Computed values

Ba3Bi2Te2S4 (R-3m); r2SCAN+rVV10; principal EFG component Vzz at the Bi site -2.00 ×10²¹ V/m²; EFG asymmetry parameter η at the Bi site 0.00; magnitude of e²qQ/h at the Bi site 20.4 MHz; position of the highest-frequency peak in the bismuth NQR spectrum 3.39 MHz; principal EFG component Vzz at the Te site -7.45 ×10²¹ V/m²; EFG asymmetry parameter η at the Te site 0.00
Cs3Ca2Br7 (I4/mmm); r2SCAN+rVV10; NN Ca–Br separation 2.82 angstrom; NN Cs–Br separation 3.55 angstrom
CoLi2OF3 (P4_1, no. 76); r2SCAN+U; principal EFG component Vzz at the Co site 10.5 ×10²¹ V/m²; EFG asymmetry parameter η at the Co site 0.58; magnitude of e²qQ/h at the Co site 106 MHz; position of the highest-frequency peak in the cobalt NQR spectrum 22.0 MHz; principal EFG component Vzz at the O site 3.37 ×10²¹ V/m²; EFG asymmetry parameter η at the O site 0.54
SnZn2Rh4V (P4/mmm, no. 123); DFT-r2SCAN; d(log moment)/d(log volume) 1.74; bulk modulus (K) 199 GPa
MnAc2LiO6 (Fm-3m, no. 225); DFT-HSE06; calculated band gap in one spin channel 4.88 eV
CaCs3Ge2Cl9 (P-3m1, no. 164); DFT-HSE06; calculated lowest direct bandgap 3.31 eV; calculated band gap including spin-orbit coupling 3.26 eV
ThCu4Al8 (I4/mmm); DFT-r2SCAN; Bader volume averaged over Th sites 23.1 Å³; Bader volume averaged over Cu sites 17.5 Å³; Bader volume averaged over Al sites 13.4 Å³
PaHg3S2Cl6 (C2/m, no. 12); r2SCAN+rVV10; Fermi-level DOS including spin-orbit effects 0.27 per eV per atom
Bi2Na8Se (Immm, no. 71); r2SCAN+rVV10; calculated energy band gap 0.3 eV
Sc5Pd4In (P4/mmm); DFT-r2SCAN; absorptive part of the interband relative permittivity at 0.5 eV 33; absorptive part of the interband relative permittivity at 0.75 eV 20; absorptive part of the interband relative permittivity at 1 eV 19; absorptive part of the interband relative permittivity at 1.25 eV 15; absorptive part of the interband relative permittivity at 1.5 eV 11; absorptive part of the interband relative permittivity at 2 eV 8.8
SrLa4Al4TiO15 (Pmma); DFT-r2SCAN; formation enthalpy -3.6 eV per atom
C32H26F10N2O4 (P-1, no. 2); r2SCAN+rVV10; hole effective mass along the a axis 12 m_e; hole mass along an axis tilted 8° from [1−1−1] 42 m_e
Sr2VN3 (Cmce); DFT-r2SCAN; calculated energy band gap 1.8 eV
PbCs6Cl8 (R-3, no. 148); r2SCAN+rVV10; Cs 5p orbital occupancy per atom 6.0; mean energy of the filled cesium 5p states measured from the valence band edge -6.55 eV; Pb 6s orbital occupancy per atom 1.9; mean energy of the filled lead 6s states measured from the valence band edge -5.65 eV; Pb 6p orbital occupancy per atom 1.3; Cl 3p orbital occupancy per atom 5.7
Co2Ir (P6/mmm); DFT-r2SCAN; unscreened plasma frequency 5.36 eV; root-mean-square Fermi velocity 4.83 ×10⁵ m/s; λ × ρ0 9.28 ×10⁻¹⁶ Ω m²; lowest plasma frequency ωp 4.58 eV; largest principal value of ωp 6.65 eV; product of bulk resistivity and mean free path (ρ0λ) along the optimal axis 6.86 ×10⁻¹⁶ Ω m²
Al6Cu5Ni (Cmmm, no. 65); DFT-r2SCAN; V/N 13 Å^3/atom